DFT results

optB88-vdW on rev-vdW-DF2 geometries gives an ordered monolayer of the phosphonic acid C18H39O3P (R-PO(OH)2 → RPO3* + H2, R = octadecyl) on pristine (111) facet of Pt (Γ = 4.28 molecules nm⁻², 2/cell) (remark: not checked against measurements; noisy by about 0.05 eV) a substrate work function before coating of 5.98 eV.

optB88-vdW on rev-vdW-DF2 geometries gives an ordered monolayer of C6H6O (R-OH → RO* + ½ H2, R = phenyl) on clean RuAl(110) surface (Γ = 3.19 molecules nm⁻², 2/cell) (remark: not checked against measurements; r2SCAN+rVV10's magnetism here may be an artefact; noisy by about 0.05 eV) a substrate work function before coating of 4.92 eV.